Simulation summary

At the rev-vdW-DF2 level, SiH3Cl adsorbed on Si-terminated NbSi2(10-12) precovered with 7.8 CH3 per nm² (1.53 nm² cell) (remark: this method missed its lab check on clean surfaces; the surface itself rearranges; the layer rearranges into a higher form than its reference, and a lower one may exist; an adsorbed state may be short-lived; may include a further rebuilding of the surface) shows a ΔE_ads relative to the clean surface (positive = weaker adsorption) of 0.67 eV. According to HSE06 ΔSCF on r2SCAN+rVV10 geometries, a surface In atom (bonded to 3 As, and to 2 F of the adsorbate; 2.4 Å below the adsorbate-free surface's top heavy atom) beside reacted ClF3 (split into Cl (on As and In), F (on Ga), F (on In) and F (on Ga and In)) on bare In0.5Ga0.5As(110) (coverage 0.69 per nm²) (remark: its lab check passed, but had no case like this; the alloy is an ordered stand-in; other products may be lower) has an In 3d5/2 core-level shift with respect to the substrate line of 0.25 eV. According to DFT (PBEsol), the band of the bend of OH bonded to Hf (mixed with the torsion of OH bonded to Si; one mode per cell) at the reacting site before the step O-HfCl2(OH)* + H2O → O-HfCl(OH)2* + HCl (earlier: HfCl4 binds at O-H and loses Cl as HCl, then H2O replaces the grafted group's Cl with OH, releasing HCl) on α-cristobalite SiO2(101) with a single-silanol density of 4.9 nm⁻² (lateral cell size 1.6 nm²) (remark: not checked against measurements; rough, from few k-points) has an in-plane infrared intensity Ix + Iy per cell of 160 km/mol. According to DFT (r2SCAN), N on O's site with added H near the interface of amorphous SiO2 on amorphous InGaZnO4 (6.5 Å into the amorphous InGaZnO4 from interface 1) (remark: one site in one model; shallow levels aren't counted; the passivant doesn't stay bonded at the defect; includes a wider rearrangement of the stack; a more oxidized form may be more stable) has a stable charge state at the VBM of amorphous InGaZnO4 of 6 e and a stable charge state with the Fermi level at the conduction band minimum of a-InGaZnO4 of 0.00 e. At the ωB97X-D3(BJ) level, the gas-phase abstraction Cu(hfac)(vtms) + H → Cu(Si(CH2)(CH3)2(CHCH2))(hfac) + H2 (hfac: hexafluoroacetylacetonate, vtms: vinyltrimethylsilane, SiC5H12) shows a distance between the C and H atoms of the reacting bond in the first reactant of 1.10 Å, a Mayer bond order of the first reactant's reacting carbon–hydrogen bond of 0.92, a Hirshfeld atomic charge on copper in reactant 1 of 0.46 e and a partial charge on the reacting carbon atom of the first reactant (Hirshfeld) of -0.23 e. According to rev-vdW-DF2//r2SCAN+rVV10, the reaction SiH2Cl* → SiHCl* + H* (decomposition of an adsorbed fragment; the group's H moves to a surface Si atom that is three or more bonds from its site, and its Si atom bonds to a surface Ge atom that is two bonds from its site) at the two atoms of one dimer (Si-SiH2Cl and Si-Cl) on otherwise clean Si(001)-2×1, with one Ge atom in the nearest like top site that isn't bonded to the site (2.36 nm² cell) (remark: not checked against measurements; a bare dimer is flat rather than buckled in some state; the reference surface relaxed to a lower form) has a reaction energy (negative = exothermic) of 0.01 eV and a reaction energy to the product at the most stable site found of -0.76 eV. At the DFT (r2SCAN) level, the (N_i + Ge_Si) complex in Si (spin-polarized, total moment 1 μB at charge state 0 and 0 μB at charge state -1, not the lowest-energy structure but a metastable one at charge state -1) (remark: one charge would lose its carrier to a band; such energies were too low in their lab check) shows a Franck-Condon photoionization energy for electron release from charge -1 of 0.16 eV and a vertical emission energy for radiative hole capture at charge state -1 of 0.62 eV. At the r2SCAN+rVV10 level, the band of the Pt-O stretch of O bonded to Mo and Pt (mixed with the skeletal bend at Mo bonded to Cl, two O and three Pt; one mode per cell) at the reacting site after the step MoO2Cl2 → MoO2Cl* + Cl* on uncovered (111) face of platinum (lateral cell size 1.1 nm²) (remark: the product may have lower forms) shows a ⟨d⟩ of the stretching bonds of 2.126 Å, a longitudinal Cartesian force constant between the bonded atoms of 4.4 eV/Å² and a weight of the assigned motion in the band of 75 %. According to DFT (r2SCAN), an O atom (bonded to 3 In and 1 Zn; 3.85 Å from the defect) at interstitial H (charge -1; as H on metal; nearest metals Zn at 1.6 Å, In at 2.0 Å, In at 2.7 Å, Zn at 2.7 Å and Zn at 2.8 Å) in a-InZnO (In:Zn = 1:1) (remark: such values missed their lab check; a learned potential made the glass; usually not the lowest form at this charge; includes a lasting rearrangement of the glass) has a nuclear quadrupole coupling constant C_Q of ¹⁷O of -2.32 MHz and an EFG tensor asymmetry of 0.24. According to hybrid DFT (HSE06), interstitial Si near the interface of SiO2 on Si3N4 (2.3 Å into the amorphous Si3N4 from interface 1, bonded to 2 N at charge +2, bonded to 1 N + 3 Si at charge -2) (remark: one site in one model; includes a wider rearrangement of the stack; its rebonding leaves an atom further out short of a bond; this method missed its lab check) has an effective correlation energy U_eff at charge state 0 of 0.51 eV. At the r2SCAN+rVV10 level, antipolar orthorhombic (Pbca) HfO2 doped with 6.25 cat.% Ca, charge-compensated by oxygen vacancies on 3.12% of the O sites (-2% biaxial strain relative to the polar phase's (001) plane, lowest-energy orientation for this phase, one Hf30Ca2O62 SQS cell) (remark: not checked against measurements) shows a shortest lattice parameter of the pseudocubic cell of 4.922 Å, a bpc (apc ≤ bpc ≤ cpc) of 5.136 Å and a long-axis lattice parameter of the pseudocubic cell of 5.249 Å. According to PBEsol on HSE06 geometries, the (V_N + Hf_Si) complex in β-Si3N4 (space group #176) (charge 0, spin 1/2, on the N site with 3 Si at a mean 1.73 Å, about Cs symmetry, nucleus: Si with 3 N at 1.72 to 1.79 Å, 2.66 Å from the atom with the most spin) (remark: the isotropic part lacks core polarization) has a ²⁹Si a_iso of -291 MHz and an anisotropic ²⁹Si hyperfine constant b (A∥ = a + 2b) of -22.4 MHz.